[r2SCAN+rVV10] rhodium(III) iodide in P-1, No. 2: effective hole mass mh* along the direction of largest mass = 9.10 m_0, VB1–VB2 splitting at the VBM = 0.08 eV, smallest vertical gap to the next band up among states near the conduction band edge = 0.11 eV, minimum splitting between the top two valence bands near the VBM = 0.01 eV, conduction-band effective mass in the lightest intralayer direction = 0.43 m_0, in-plane electron effective mass anisotropy ratio (max/min) = 9.7
[r2SCAN] Pb3TiO6 in Pm: cell volume per atom = 14.9 A^3/atom
[vdW-DF-cx] TlBiTe2 in R-3m: mass per unit volume = 8.12 g/cm3, energy relative to competing phases = -32 meV per atom; vs expt.: density = 8.15 g/cm³ (X-ray density)
[rev-vdW-DF2] ReK₃NCl₅ in P1, No. 1: cell volume per atom = 25.9 A^3/atom
[r2SCAN+rVV10] double perovskite InAgCs₂F₆ in Fm-3m, No. 225: calculated Eg = 2.65 eV
[r2SCAN] Os₂LaBaN₄ in I4/mmm, No. 139: E_form = -0.65 eV/atom
[r2SCAN] InHg₂Se₃I in P2₁, No. 4: ion-clamped dielectric constant (r²SCAN) = 7.76
[optB86b-vdW] molybdenum dibromide dioxide in Cc, No. 9: net spin moment = 0.00 Bohr magnetons per atom
[a learned potential, harmonic, on a structure that the potential relaxed and DFT didn't] K16ZrPb12O4 in P-43n, element: K: minimum optical mode frequency at Γ from a machine-learning force field (MLFF, imaginary modes negative) = 17 1/cm, ω_max(Γ) (MLIP, no LO-TO splitting) = 673 1/cm, lowest vibrational wavenumber among modes that double the unit cell (machine-learned force field, negative when imaginary) = -6 1/cm, maximum phonon frequency (machine-learning potential) = 673 1/cm
[r2SCAN] LuOBr in P4/nmm: CBM effective mass = 0.54 m_0
[r2SCAN] TcTi₄ in Cmcm, No. 63: α²F-weighted log-average phonon energy from r2SCAN = 19.0 meV, r2SCAN London penetration depth λL in the clean limit = 74 nm, coherence length ξ of the defect-free superconductor calculated with the r2SCAN functional = 51 nm, superconducting gap variation over the Fermi surface (r2SCAN) = 63 %, r2SCAN-calculated λ × mean-squared phonon energy = 308 meV², thermodynamic critical field Hc at 0 K = 68 mT
[r2SCAN] CrY₂O₆ in C2/c, No. 15: cell volume per atom = 12.3 A^3/atom
[r2SCAN+rVV10] Li₂Br₃O₄Cl in P-1, No. 2: net spin moment = 0.00 Bohr magnetons per atom
[rev-vdW-DF2] PbGeBr₂Cl₂ in P2₁, No. 4: E_form = -0.94 eV/atom
[vdW-DF-cx] AuPt₃Li₄H₄ in P4/mmm, No. 123: E_form = -0.39 eV/atom
[r2SCAN+rVV10] tin tetrachloride in P-43m, No. 215: E_form = -1.18 eV/atom
[r2SCAN+rVV10] SnCs₂ICl₃ in Cm, No. 8: cell volume per atom = 39.9 A^3/atom
[r2SCAN+rVV10] PbCl2 in Fm-3m: mass per unit volume = 5.48 g/cm3, energy relative to competing phases = 34 meV per atom, atomization energy per atom = 3.34 eV/atom; vs expt.: PbCl2 (Pnma): cohesive energy = 797.8 kJ/mol (standard enthalpy of atomisation at 298 K); PbCl2 (cotunnite, Pnma): density = 5.8 g/cm³ (298 K)
[r2SCAN] InYLi₂ in Fm-3m, No. 225: energy relative to competing phases = -30 meV per atom, DOS at EF = 0.22 per eV per atom
[r2SCAN] Os₄BaKP₄ in Cmmm, No. 65: mass per unit volume = 8.76 g/cm3, energy relative to competing phases = -13 meV per atom, atomization energy per atom = 5.54 eV/atom, DOS at EF = 0.40 per eV per atom
[a learned potential, on a structure that the potential relaxed and DFT didn't] ScTcC2 in R-3m: volume after relaxation with a machine-learning interatomic potential instead of DFT = 10.65 A^3/atom, MLFF formation energy E_form of the MLFF-optimised structure without DFT re-optimisation = -0.238 eV/atom, MLIP energy above competing phases (MLIP-relaxed structure, no DFT relaxation) = 184 meV per atom
[r2SCAN+D3] CdSr₂Cl₄F₂ in P-4m2, No. 115: net spin moment = 0.00 Bohr magnetons per atom
[HSE06] Ag₂Ca₃NaP₃ in Amm2, No. 38: calculated Eg = 1.02 eV
[PBEsol, of the electrons alone] LiScC₂N₄ in P2/m, No. 10: n = 2.213, birefringence magnitude = 0.919